First-principles data

formula & case & method & remark & bond length W-H [Å] & shortest bond length W-W [Å] & longest bond length W-W [Å] & bond length W-N (to the adsorbate) [Å] & bond length W-C (to the adsorbate) [Å] \\
\hline
bare W(110) & surface W atom (bonded to H and 10 W, and to N and C of the adsorbate; 0.2 Å above the adsorbate-free surface's top heavy atom; one of 2 alike) beside reacted Ti(NMe2)4 (split into C8H23N4Ti (on W) and H (on W)), coverage 0.88 per nm² & r2SCAN+rVV10 & other products may be lower & 1.90 & 2.68 & 3.33 & 2.21 & 2.27 \\